We ran PBE0 on LiSb3O4Cl2 [No. 38] ((100) biaxial strain, ε = +1%) and found that its volume is 16.8 Å³ per atom.
In the lab, unstrained CaSiO3 (wollastonite, P-1) shows a static permittivity of 6 (at 10 kHz). When davemaoite (monocalcium silicate) [No. 221] ((110) biaxial strain, ε = +4.5%) is calculated with PBEsol (remark: doubtful: two programs disagree under PBEsol), the static dielectric constant is 52.0.
We ran SCAN on ZnNi2V [No. 123] and found that its volume is 11.5 Å³ per atom.
When Pb5SrTe6 [No. 12] is calculated with r2SCAN (remark: without LO-TO splitting), the highest zone-center phonon is 123 cm⁻¹.
We ran HSE06 on NiScLiSi [No. 216] and found that its computed band gap is 0.94 eV.
We ran WC on GaInPAs [No. 25] and found that its computed band gap is 0.21 eV.
When SnPbSc2O6 [No. 146] is calculated with PBEsol, the static dielectric constant is 23.0.
When laitakarite (Bi4Se3) [R-3m] is calculated with rVV10, the lowest optical phonon at the zone centre (negative if imaginary) is 25.45 cm⁻¹.